Crystal	Space group	System	Functional	Remark	Ea for diffusion at constant cv [eV]
cubic titanium(III) nitride	Fm-3m, cubic	vacancy-assisted copper migration, occupying the Ti lattice site, associated with a missing Ti atom	RPBE on r²SCAN geometries	the same calculation in r2SCAN missed its lab check	2.65
cubic hafnium(III) nitride	Fm-3m, cubic	vacancy-assisted silicon migration, occupying the Hf lattice site, associated with a missing Hf atom	PBEsol on r²SCAN geometries	the same calculation in r2SCAN missed its lab check	4.14
hexagonal tungsten monocarbide	P-6m2, hexagonal	vacancy-assisted silicon migration, occupying the C lattice site, associated with a missing C atom	r2SCAN meta-GGA	this method missed its lab check	3.47
cubic nickel monoaluminide	Pm-3m, cubic	vacancy-assisted zinc migration, occupying the Al lattice site, associated with a missing Al atom	RPBE on r²SCAN geometries	the same calculation in r2SCAN missed its lab check; an upper bound	1.72
cubic ruthenium monoaluminide	Pm-3m, cubic	vacancy-assisted nickel migration, occupying the Ru lattice site, associated with a missing Ru atom	r2SCAN meta-GGA	this method missed its lab check	2.18
cubic cobalt disilicide	Fm-3m, cubic	vacancy-assisted copper migration, occupying the Co lattice site, associated with a missing Co atom	optB86b-vdW on r²SCAN geometries	the same calculation in r2SCAN missed its lab check; an upper bound	2.54
hexagonal zirconium boride	P6/mmm, hexagonal	vacancy-assisted aluminum migration, occupying the Zr lattice site, associated with a missing Zr atom	r2SCAN meta-GGA	this method missed its lab check; may not be converged with the cell's size	4.85
tetragonal copper dialuminide	I4/mcm, tetragonal	vacancy-assisted tin migration, occupying the Al lattice site, associated with a missing Al atom	r2SCAN meta-GGA	this method missed its lab check; an upper bound	0.54
Al3Sc	Pm-3m	Fe migration by the vacancy mechanism, on Al's site, paired with a vacancy of Al	optB86b-vdW on r²SCAN geometries	the same calculation in r2SCAN missed its lab check	1.58
hexagonal Ti2AlN	P63/mmc, hexagonal	vacancy-assisted silicon migration, occupying the Al lattice site, associated with a missing Al atom	RPBE on r²SCAN geometries	the same calculation in r2SCAN missed its lab check	0.60
orthorhombic nickel monosilicide	Pnma, orthorhombic	vacancy-assisted palladium migration, substitutional on the Si site, paired with a Si vacancy, b < a < c setting	r2SCAN meta-GGA	this method missed its lab check; may not be converged with the cell's size; an upper bound	1.28
tetragonal moly disilicide	I4/mmm, tetragonal	vacancy-assisted zinc migration, occupying the Si lattice site, associated with a missing Si atom	PBEsol on r²SCAN geometries	the same calculation in r2SCAN missed its lab check; may not be converged with the cell's size	0.89
hexagonal vanadium(III) nitride	P-6m2, hexagonal	vacancy-assisted cobalt migration, occupying the V lattice site, associated with a missing V atom	r2SCAN meta-GGA	this method missed its lab check	1.92
TiC	Fm-3m	Co migration by the vacancy mechanism, on Ti's site, paired with a vacancy of Ti	RPBE on r²SCAN geometries	the same calculation in r2SCAN missed its lab check; an upper bound; a lower path may be missing	4.58
Nb2N	P-31m	Si migration by the vacancy mechanism, on Nb's site, paired with a vacancy of Nb	PBEsol on r²SCAN geometries	the same calculation in r2SCAN missed its lab check	2.36
Ti3SiC2	P63/mmc	Al migration by the vacancy mechanism, on Si's site, paired with a vacancy of Si	RPBE on r²SCAN geometries	the same calculation in r2SCAN missed its lab check	1.01
hexagonal tantalum disilicide	P6222, hexagonal	vacancy-assisted magnesium migration, occupying the Si lattice site, associated with a missing Si atom	RPBE on r²SCAN geometries	the same calculation in r2SCAN missed its lab check	0.84
trigonal ditantalum carbide	P-3m1, trigonal	vacancy-assisted copper migration, occupying the Ta lattice site, associated with a missing Ta atom	PBEsol on r²SCAN geometries	the same calculation in r2SCAN missed its lab check	2.17
cubic tantalum(IV) carbide	Fm-3m, cubic	vacancy-assisted ruthenium migration, occupying the Ta lattice site, associated with a missing Ta atom	r2SCAN meta-GGA	this method missed its lab check	4.48
orthorhombic molybdenum hemicarbide	Pbcn, orthorhombic	vacancy-assisted cobalt migration, Mo-site substitution plus Mo vacancy, a < c < b cell convention	optB86b-vdW on r²SCAN geometries	the same calculation in r2SCAN missed its lab check; a lower path may be missing	2.14
cubic zirconium(III) nitride	Fm-3m, cubic	vacancy-assisted lithium migration, occupying the Zr lattice site, associated with a missing Zr atom	PBEsol on r²SCAN geometries	the same calculation in r2SCAN missed its lab check	3.49
orthorhombic titanium disilicide	Fddd, orthorhombic	vacancy-assisted iron migration, on the Ti sublattice, in a pair with one Ti vacancy, cell setting with a < b < c	r2SCAN meta-GGA	this method missed its lab check; an upper bound; a lower path may be missing	3.52
NbN	P-6m2	Cu migration by the vacancy mechanism, on Nb's site, paired with a vacancy of Nb	RPBE on r²SCAN geometries	the same calculation in r2SCAN missed its lab check	1.75
trigonal tantalum heminitride	P-31m, trigonal	vacancy-assisted nickel migration, occupying the Ta lattice site, associated with a missing Ta atom	RPBE on r²SCAN geometries	the same calculation in r2SCAN missed its lab check	2.77